The point defect Se(S)× (site 1 of 2) in Cd₈S₃Se₃Te₂ (Pm, No. 6) (32-atom supercell, elemental reference states) was studied in PET-OMAD-S (machine-learned potential), where its formation energy equals 0.1 eV.
Within DFT (LDA), In₄AlGa₇P₆As₆ (P1, No. 1) (remark: doubtful: it includes the strain energy of another functional's geometry) is found to have an energy of mixing from In2Ga4P3As3 and In2Al4P3As3 in the P1 structure of 2.299 meV/atom.